Calculated properties

* AuV3O6 (space group C2/m): r2SCAN+U volume per atom 10.8 Å3/atom
* ordered MgTe0.5Se0.5 (space group I-42d, no. 122): HSE06 hybrid DFT calculated direct band gap 3.27 eV
* calcium silicide Ca5Si2 (space group Pbam, no. 55): r2SCAN meta-GGA formation energy from the elements -0.35 eV/atom
* copper zirconium oxide CuZrO3 (space group P21, no. 4): r2SCAN meta-GGA largest site-resolved magnetic moment 0.58 μB, spontaneous magnetization 0.00 T, energy by which FM order is favored over the best competing order -67 meV per magnetic atom
* niobium nickel silicide Nb3NiSi2 (space group Pnma, no. 62): r2SCAN meta-GGA formation energy from the elements -0.58 eV/atom
* magnesium zinc beryllium telluride MgZn2BeTe4 (space group I-4, no. 82), (110) face: r2SCAN meta-GGA surface energy per unit area 0.34 J m⁻²
* ruthenium niobium oxide RuNb2O7 (space group P21, no. 4): r2SCAN+rVV10 largest site-resolved magnetic moment 1.07 μB, spontaneous magnetization 0.00 T, energy by which FM order is favored over the best competing order -4 meV per magnetic atom
* scandium arsenide Sc4As3 (space group I4/mmm, no. 139), (112) face: r2SCAN+rVV10 vacuum work function 3.77 eV